First-principles data

| formula | system | theory | remark | transition-state energy relative to the initial state, excluding zero-point energy [eV] |
|---|---|---|---|---|
| F migration (outward) at ScSi(010) (Sc termination) | axes c < a < b, the most weakly bound atom of an adsorbed layer of 5.2 F atoms/nm² (3 per cell), with the others left on the surface, from its most stable site 2.15 to 4.3 Å deep to that up to 2.15 Å deep | r2SCAN+rVV10 on rescaled rev-vdW-DF2 geometries | not checked against measurements; not the effective barrier, as the route passes a lower minimum that would trap the atom | 1.99 |